Computed values

* ordered Sn0.5Si2.5N4 in Pm, sheared by +6.75% between the [010] and [001] axes: GFN1-xTB (tight binding) (remark: doubtful) electron effective mass 1.17 electron masses
* InGa4Al2P7 in R3m: HSE06 (remark: doubtful: it includes the strain energy of another functional's geometry) formation energy -0.53 eV per atom